With G0W0 from r2SCAN, we obtain for LiMg2InO4 [I4/mmm, #139] a calculated difference between the direct and fundamental G0W0 band gaps without excitonic effects of 0.78 eV. Calculations on Ac4O3I4 [Pmm2] with G0W0 from r2SCAN yield a calculated difference between the direct and fundamental G0W0 band gaps without excitonic effects of 0.54 eV. With G0W0 from r2SCAN, we obtain for Li2Mg5In2O9 [C2/m] a calculated difference between the direct and fundamental G0W0 band gaps without excitonic effects of 0.10 eV. Calculations on HgSc2HfS6 [C2/m, #12] with G0W0 from r2SCAN yield a calculated difference between the direct and fundamental G0W0 band gaps without excitonic effects of 0.00 eV. With G0W0 from r2SCAN, we obtain for Mg3Si4H4Br6 [P-3m1, #164] a calculated difference between the direct and fundamental G0W0 band gaps without excitonic effects of 0.29 eV. Calculations on alpha-Li2O with G0W0 from r2SCAN yield a calculated difference between the direct and fundamental G0W0 band gaps without excitonic effects of 0.52 eV. With G0W0 from r2SCAN, we obtain for LiMgCdGaO4 [Pc] a calculated difference between the direct and fundamental G0W0 band gaps without excitonic effects of 0.03 eV. With G0W0 from r2SCAN, we obtain for LaTiSbO6 [P312, #149] a calculated difference between the direct and fundamental G0W0 band gaps without excitonic effects of 0.16 eV. Calculations on Ga2S3 [I-42d, #122] with G0W0 from r2SCAN yield a calculated difference between the direct and fundamental G0W0 band gaps without excitonic effects of 0.00 eV. With G0W0 from r2SCAN, we obtain for Sn2O3 [R-3, #148] a calculated difference between the direct and fundamental G0W0 band gaps without excitonic effects of 0.27 eV. With G0W0 from r2SCAN, we obtain for TiV2MoO10 [Pc, #7] a calculated difference between the direct and fundamental G0W0 band gaps without excitonic effects of 0.17 eV. With G0W0 from r2SCAN, we obtain for KNbO2 [P-6m2] a calculated difference between the direct and fundamental G0W0 band gaps without excitonic effects of 0.40 eV. With G0W0 from r2SCAN, we obtain for Ca3Cd2O5 [C2/m] a calculated difference between the direct and fundamental G0W0 band gaps without excitonic effects of 0.54 eV. With G0W0 from r2SCAN, we obtain for LiBaAl3N4 [I4_1/a, #88] a calculated difference between the direct and fundamental G0W0 band gaps without excitonic effects of 0.16 eV. Calculations on ScSnS2Br [Pnma, #62] with G0W0 from r2SCAN yield a calculated difference between the direct and fundamental G0W0 band gaps without excitonic effects of 0.00 eV. Calculations on LiMg3InO5 [Cmcm] with G0W0 from r2SCAN yield a calculated difference between the direct and fundamental G0W0 band gaps without excitonic effects of 0.66 eV.